Computed values

the reaction Mo(N(CH3)2)4(g) → Mo(s) + 4 HCN(g) + 4 H2(g) + 4 CH3(g) | r2SCAN+rVV10//rev-vdW-DF2 (remark: this method missed its lab check, putting depositions too far uphill) | electronic reaction energy 13.49 eV | reaction free energy with each gas at 1 bar (200 °C) 4.03 eV | reaction free energy with each gas at 1 bar (300 °C) 2.40 eV | reaction free energy with each gas at 1 bar (400 °C) 0.78 eV
reaction Ru(acac)3(g) + 9 H2O(g) → Ru(s) + 15 CO(g) + 39/2 H2(g), acac: acetylacetonate | rev-vdW-DF2 (remark: this method missed its lab check, putting depositions too far uphill) | electronic reaction energy 24.21 eV | reaction free energy with each gas at 1 bar (200 °C) 3.66 eV | reaction free energy with each gas at 1 bar (300 °C) 0.33 eV | reaction free energy with each gas at 1 bar (400 °C) -3.02 eV
the reaction 1/2 [RhCl(PF3)2]2(g) + 1/4 Si2H6(g) → Rh(s) + 2 PF3(g) + 1/2 SiCl2(g) + 3/4 H2(g) | RPBE//rev-vdW-DF2 (remark: this method missed its lab check, putting depositions too far uphill) | electronic reaction energy 0.84 eV | reaction free energy with each gas at 1 bar (200 °C) -1.17 eV | reaction free energy with each gas at 1 bar (300 °C) -1.55 eV | reaction free energy with each gas at 1 bar (400 °C) -1.92 eV